Computed values

| Compound | Space group | System | Functional | Remark | Result |
|---|---|---|---|---|---|
| orthorhombic NdNiO3(121) | - | - | r2SCAN | - | work function 5.84 eV |
| orthorhombic Cs4TaIn5P8 | No. 23 | - | r2SCAN+rVV10 | - | volume 30.1 Å³/atom |
| orthorhombic Pd30Zn4As(100) | No. 38 | - | PET-MAD, on structures that it relaxed and DFT didn't | on the first side of (100), next to Pd | MLIP energy of adjacent coadsorbed H2 fragments (MLIP-relaxed structures) -0.92 eV |
| triclinic MgRu3Os3Al2Si7 | No. 2 | - | HSE06 | - | computed band gap Eg 0.83 eV |
| orthorhombic Ag9Au17Bi | No. 44 | dilute Bi dopant | PBEsol | with the Bi on Ag | solution energy E_sol of the solute 0.54 eV; dissolution energy per dopant atom at saturation 0.66 eV; dopant relaxation volume 11.3 Å³; solute-vacancy binding energy 0.30 eV |
| monoclinic K15Sc7Ir8O30 | No. 12 | start: r²SCAN | G₀W₀@r2SCAN | - | minimum direct gap from r²SCAN-based G₀W₀ 3.86 eV; smallest vertical gap minus band gap by single-shot GW on r2SCAN orbitals 0.00 eV |
| orthorhombic Li3NbO4 | No. 62 | - | r2SCAN | - | net magnetization 0.00 μB per atom |
| orthorhombic CsLiAl4Sb2Te4 | No. 44 | - | optB86b-vdW | - | mass density 4.35 g/cm³; signed distance to the hull of all other phases (positive above) 26 meV atom⁻¹ |
| rhombohedral KScTeSe | No. 160 | elements: metals | r2SCAN+rVV10 | - | minimum site-exchange energy of two unlike atoms 3.08 eV |
| trigonal W12Po2Se11S11 | No. 157 | - | r2SCAN+D4 | - | shear modulus G 35 GPa; Young's modulus E 86 GPa |
| monoclinic PbSn9O20 | No. 10 | - | r2SCAN+rVV10 | - | volume 12.2 Å³/atom |
| tetragonal NaGa2AlAs2Te2 | No. 115 | - | r2SCAN+rVV10 | - | volume 27.7 Å³/atom |
| trigonal AcO | No. 156 | - | r2SCAN+rVV10 | - | net magnetization 0.01 μB per atom |
| hexagonal Re4OsC2 | No. 194 | rich: C | r2SCAN | - | surface energy of the most stable facet and termination in the C-rich limit 3.19 J/m²; C-rich-limit work function ϕ of the energetically favoured termination of the easiest-to-form face 5.11 eV |
| orthorhombic CsTi2As2O(001) | No. 38 | - | RPBE | - | ΔE_ads(CO) at the RPBE level -0.16 eV |
| trigonal Cs2NaFe2Co10As36 | No. 147 | - | r2SCAN | - | formation enthalpy -0.25 eV per atom |
| Ag6Mg3P4S16 | Pc | - | r2SCAN+rVV10 | - | mass density 3.67 g/cm³; signed distance to the hull of all other phases (positive above) 31 meV atom⁻¹; cohesion energy 3.57 eV per atom |
| monoclinic Rh2Ir2Si3As | No. 14 | - | r2SCAN | - | shear modulus G 97 GPa; Young's modulus E 251 GPa |
| tetragonal LiBe2InTe4 | No. 82 | - | HSE06 | - | computed minimum direct energy gap 2.06 eV; computed SOC-corrected band gap 1.74 eV |
| triclinic Zn8Ga3CrO8N4 | No. 1 | - | r2SCAN | - | bulk modulus 162 GPa |
| Ta4W18SbP | P4mm | - | r2SCAN | - | volume 16.4 Å³/atom |
| monoclinic CaMgC3 | No. 11 | - | r2SCAN+rVV10 | - | shear modulus G 51 GPa; Young's modulus E 130 GPa |
| hexagonal In4Nb3O6 | No. 187 | - | r2SCAN+rVV10, with faces that a learned potential relaxed and DFT didn't | - | E_f (5 nm NP, from slabs relaxed by MLIP, not DFT) -1.798 eV per atom |
| monoclinic CaSc2HfTe6 | No. 12 | - | r2SCAN+rVV10 | - | net magnetization 0.00 μB per atom |
| Y4Ta12O35Se | Cm | - | r2SCANh | - | computed SOC-corrected band gap 2.44 eV; mass density 8.09 g/cm³; signed distance to the hull of all other phases (positive above) 39 meV atom⁻¹ |
| ScInTe2 | R-3m | (0001) surface | r2SCAN+rVV10 | - | γ_surf 0.28 J/m² |
| tetragonal CuMgSiPN4 | No. 82 | - | r2SCAN | - | mass density 4.19 g/cm³; signed distance to the hull of all other phases (positive above) 42 meV atom⁻¹; cohesion energy 4.96 eV per atom |
| monoclinic CaY4AgAlBi | No. 11 | - | r2SCAN | - | net magnetization 0.00 μB per atom |
| rhombohedral Hf6Ta3Sn4C6 | No. 166 | - | r2SCAN | - | formation enthalpy -0.72 eV per atom |
| tetragonal Fe13Al | No. 123 | - | r2SCAN | - | bulk modulus 168 GPa |
| tetragonal Mg4CdS5 | No. 119 | - | r2SCAN | - | formation enthalpy -1.48 eV per atom |
| tetragonal Li7Ag32InF40(001) | No. 81 | - | r2SCAN | - | γ_surf 0.46 J/m² |